Calculated properties

Compound, Space group, System, Functional, Result
AgZn2GaS4, -, "slab model of the (100) surface, ~11 Å slab cut parallel to {110} of the tetragonal parent structure, with O occupying the outermost S sites", DFT (PBEsol), mean distance to the nearest neighbour 2.140 Å; height between the outermost atoms 10.05 Å; distance from a replaced site to the nearest atom of the rest of the film 1.782 Å
Ga3Al3Sb2PAs3, Cm, "(010) surface, 18.4 Å film", HSE06 hybrid DFT, mean distance to the nearest neighbour 2.450 Å; distance between the film's outermost nuclei 17.25 Å; shortest distance between two atoms 2.343 Å